{"compound": "V2SiSe5", "space_group": "P1, triclinic", "method": "r²SCAN+rVV10", "maximum on-site magnetic moment [μ_B]": 1.96, "magnetization [T]": 0.16, "magnitude of the spin polarization at the Fermi level [%]": 82, "E(lowest non-FM order) − E(FM) [meV per magnetic atom]": -6}
{"compound": "La2MnCd2P4", "space_group": "P2_1/m, monoclinic", "method": "r²SCAN", "maximum on-site magnetic moment [μ_B]": 3.92, "magnetization [T]": 0.00, "magnitude of the spin polarization at the Fermi level [%]": 95, "E(lowest non-FM order) − E(FM) [meV per magnetic atom]": -175}